Calculated properties

[HSE06 hybrid DFT] Co₄PtNi (space group Pmm2), (110) surface plane, 4.1 Å film (remark: doubtful): work function φ = 4.6 eV
[r2SCAN meta-GGA] WRh₂ (space group I4₁/amd), (001) surface plane, 22.9 Å film: work function φ = 5.0 eV
[r2SCAN+SOC] CuSnSb₂ (space group I4̄2d), (110) surface plane, 4.3 Å film: work function φ = 4.7 eV
[r2SCAN meta-GGA] Pt₂Te (space group P6₃/mmc), (0001) surface plane, 17.4 Å film: work function φ = 4.9 eV
[r2SCAN+rVV10] Ta₃Ni₄ (space group I4/mmm), (100) surface plane, 4.7 Å film: work function φ = 4.2 eV
[DFT (PBEsol)] Co5Cu (space group P-6m2), (11-20) surface, 7.4 Å film: work function φ = 4.5 eV
[DFT (PBEsol)] Be6NiZn (space group R-3m), (11-20) surface, 9.2 Å film: work function φ = 5.1 eV
[r2SCAN+SOC] Sc₂InS (space group R3m), (112̄0) surface plane, 7.0 Å film: work function φ = 3.0 eV